First-principles data

## Ni6Au3ZnCu2 in C2/m, No. 12
mBEEF results
remark: doubtful: it includes the strain energy of another functional's geometry
enthalpy of mixing ΔH_mix from the P4/mmm end members Ni2AuZn and Ni2AuCu: -5.394 meV per atom